r2SCAN+SOC run on AgCuSn (I4mm), at 16 GPa finished: theoretical VBM–CBM gap = 0.00 eV
PBE run on MgZn5Te6 (R3) finished: mh* (harmonic average over directions) = 0.239 m0
PBE run on NaLaZr2O6 (Pmma), Pmma order with 67% unlike pairs finished: mh* (harmonic average over directions) = 1.873 m0, energy relative to the Imm2 ordering = -9.709 meV per atom
PBEsol run on HfSSe, two-dimensional crystal, both in-plane lattice constants changed by +0.8% finished: E_strain = 1.311 meV per atom, average in-plane stress σ2D (+ tensile, − compressive) = 0.716 N/m
r2SCAN run on luzonite Ga3AlAs4 (P-43m), +2.4% biaxial strain in the (001) plane finished: crystallographic density Dx = 4.733 g/cm^3, average nearest-neighbor distance = 2.479 Å, shortest center-to-vertex distance in the Ga coordination polyhedron = 2.482 Å, longest Ga bond length in the first coordination shell = 2.484 Å, strain perpendicular to the (001) plane = -2.196 %
PET-OMat-S (machine-learned potential) run on ZrNbCN (R3m), ε_biax = +1% in the (0001) plane finished: E_strain = 3.712 meV per atom, half-trace of the in-plane stress tensor (compression negative) = 4.770 GPa
PBE+D3(BJ) run on ordered WS₁.₇₅Se₀.₂₅ (P3m1), at 0.5 GPa finished: electron band mass = 0.53 m0
PBE run on Pd2Ge (Pnma) finished: near-Fermi-level density of states (DOS, window half-width ≈ 0.4 eV) = 0.222 states/eV per atom
PW91 run on BiSc₂F₉ (Cmmm) finished: theoretical lowest direct bandgap = 4.615 eV
PBEsol run on PbSnS₂ (R3̄m) finished: elastic constant C44 = 52.20 GPa, Poisson's ratio (Hill) = 0.265, longitudinal wave velocity of the polycrystalline aggregate = 3.999 km/s, transverse elastic wave velocity in the polycrystal = 2.262 km/s, elastic Debye temperature θD = 257.2 K
rev-vdW-DF2 run on WMoAs2I2 (P-6m2) finished: near-Fermi-level density of states (DOS, window half-width ≈ 0.2 eV) = 0.973 states/eV per atom
MACE-MPA-0+D3(BJ) (machine-learned potential) run on MgGeN₂ (P3m1), ε_biax = -1.5% in the (0001) plane finished: E_strain = 4.949 meV per atom, half-trace of the in-plane stress tensor (compression negative) = -4.407 GPa
PBEsol run on SrCaRuO₄ (I4mm) finished: mean atomic volume = 12.8 Å³/atom
r2SCAN run on RuNiSnSi (Pmn2₁), ε_biax = +0.8% in the (100) plane finished: near-Fermi-level density of states (DOS, window half-width ≈ 0.2 eV) = 0.415 states/eV per atom
r2SCAN run on Cs4BiNbCl12 (R-3m) finished: formation energy = -1.85 eV per atom
PBEsol run on RuCo2NiSi8 (R3m), -3% uniaxial strain along [11-20] finished: mean atomic volume = 13.0 Å³/atom
PET-OMat-S (machine-learned potential) run on BiSbSe2Te, sheet, +1% biaxial strain in its plane finished: lowest zone-centre optic mode frequency (negative when imaginary) = 42.77 1/cm
PBEsol run on fluorite-type NiSi₂ finished: density of states at the Fermi energy = 0.290 states/eV per atom, Fermi-surface average of vF = 6.640 10⁵ m/s, modulus of rigidity (Hill average) = 52.69 GPa, E_Hill = 142.4 GPa, elastic constant C11 = 200.0 GPa, elastic constant C12 = 139.2 GPa
PBEsol run on KYTi₂O₆ (Amm2) finished: mean atomic volume = 11.6 Å³/atom
PBEsol run on ordered Ge₁.₅Si₁.₅N₄ (Imm2), biaxially strained by -2.25% in the (001) plane, cell otherwise fixed finished: half-trace of the in-plane stress tensor (compression negative) = -16.22 GPa
PBE run on ordered Sn₀.₁₂₅Si₀.₈₇₅ (Pm), biaxially strained by +1.5% in the (100) plane, cell otherwise fixed (remark: without LO-TO splitting) finished: maximum zone-center phonon frequency (no LO-TO splitting) = 473 1/cm
Buckingham (force field) run on anatase TiO2 (I41/amd), +3% biaxial strain in the (100) plane finished: E_strain = 22.38 meV per atom, half-trace of the in-plane stress tensor (compression negative) = 9.753 GPa
PBEsol run on GeSi2N4 (Pm), -1.6% uniaxial strain along [001] finished: mean atomic volume = 11.0 Å³/atom
PBEsol run on EuTl₂ (P6₃/mmc) finished: maximum local spin moment = 6.617 μ_B
PBE run on V₃C₂F (P4̄m2), ε_biax = +2.4% in the (001) plane finished: mean atomic volume = 10.7 Å³/atom
PBE run on In3AlP2As2 (R3m) finished: mean atomic volume = 26.4 Å³/atom
SevenNet-l3i5 (machine-learned potential) run on CaCu2ZrSn2 (R3m) finished: formation energy = -0.41 eV per atom
CHGNet 0.3.0 (machine-learned potential) run on Heusler TiFe₂Sn (Fm3̄m), ε_biax = -0.5% in the (001) plane finished: E_strain = 0.262 meV per atom, half-trace of the in-plane stress tensor (compression negative) = -0.609 GPa
PET-OMAD-S (machine-learned potential) run on TiWAl₆ (P4/mmm), ε_biax = -2.4% in the (001) plane finished: lowest zone-centre optic mode frequency (negative when imaginary) = 128.4 1/cm
vdW-DF2 run on LaRu₃Pb₂ (P6/mmm), at 3 GPa finished: near-Fermi-level density of states (DOS, window half-width ≈ 0.2 eV) = 1.117 states/eV per atom, electron spin polarization in an energy window around EF = -4.15 %, maximum local spin moment = 0.057 μ_B
LDA (VWN) run on NbMnB4 (Pmmm) finished: magnetic moment = 0.00 Bohr magnetons per atom
PBEsol run on TaVMoO₈ (Cm), ε_biax = -0.75% in the (010) plane finished: E_strain = 1.831 meV per atom, half-trace of the in-plane stress tensor (compression negative) = -2.518 GPa